Calculated properties

Calculations on tetragonal Hf<sub>3</sub>Ge<sub>2</sub> (#127) with PBEsol + spin-orbit coupling yield a (1/ρ)(dρ/dT) at 300 K of 0.35 % per K, an electrical resistivity at 77 K of 7.2 uOhm cm, a ρ<sub>wire</sub> (8 nm, 300 K, best of three axes) of 45 uOhm cm, a current-weighted electron mean free path at 300 K of 3.9 nm, a Drude scattering time τ at 300 K of 10 fs and an electronic thermal conductivity from the Wiedemann–Franz law at 300 K of 18 W/m-K. With r2SCAN meta-GGA, we obtain for Ba3GaGe3 (Imm2) a (1/ρ)(dρ/dT) at 300 K of 0.34 % per K, an electrical resistivity at 77 K of 28 uOhm cm, a ρ<sub>wire</sub> (8 nm, 300 K, best of three axes) of 64 uOhm cm, a current-weighted electron mean free path at 300 K of 3.1 nm, a Drude scattering time τ at 300 K of 6.0 fs and an electronic thermal conductivity from the Wiedemann–Franz law at 300 K of 5.8 W/m-K. Calculations on TaW (Imma) with r2SCAN meta-GGA yield a (1/ρ)(dρ/dT) at 300 K of 0.36 % per K, an electrical resistivity at 77 K of 1.2 uOhm cm, a ρ<sub>wire</sub> (8 nm, 300 K, best of three axes) of 16 uOhm cm, a current-weighted electron mean free path at 300 K of 11 nm, a Drude scattering time τ at 300 K of 13 fs and an electronic thermal conductivity from the Wiedemann–Franz law at 300 K of 89 W/m-K. Calculations on tetragonal BaIr<sub>2</sub>GaAs (#107) with PBEsol + spin-orbit coupling yield a (1/ρ)(dρ/dT) at 300 K of 0.35 % per K, an electrical resistivity at 77 K of 5.5 uOhm cm, a ρ<sub>wire</sub> (8 nm, 300 K, best of three axes) of 35 uOhm cm, a current-weighted electron mean free path at 300 K of 11 nm, a Drude scattering time τ at 300 K of 19 fs and an electronic thermal conductivity from the Wiedemann–Franz law at 300 K of 26 W/m-K.